With PBEsol+D3(BJ), we obtain for monoclinic sodium azide (space group C2/m) (at 3 GPa) a m$_{h}$* (harmonic average over directions) of 2.275 m_0.
With LDA, we obtain for orthorhombic GaAl$_{2}$N$_{3}$ (space group C222) a m$_{h}$* (harmonic average over directions) of 0.614 m_0.
With optB86b-vdW, we obtain for a two-dimensional structure of BiSbSe$_{3}$ a m$_{h}$* (harmonic average over directions) of 0.876 m_0.
Calculations on tetragonal CsPbBr$_{2}$Cl (space group P4/mmm) ((100) biaxial strain, ε = +1.6%) with WC yield a m$_{h}$* (harmonic average over directions) of 0.164 m_0, a ΔE vs. the undeformed cell of 3.776 meV per atom and an average of the two in-plane principal stresses (tension taken as positive) of 0.918 GPa.